Calculated properties

otherwise adsorbate-free Si(001)-(2×1) slab containing rebonded SB steps, reaction CH3* + H* → CH4(g) (recombinative desorption) at two neighbouring rebonded atoms at a step's foot (Si-CH3 and Si-H), lateral cell area of 4.73 nm²
functional: rev-vdW-DF2//r2SCAN+rVV10
remark: r2SCAN+rVV10 missed its lab check on barriers; its electronic state is in doubt; other bonds change too; the steps were kept buckled, though a level form with spins is lower in some methods
reverse barrier from the adsorbed products: 1.22 eV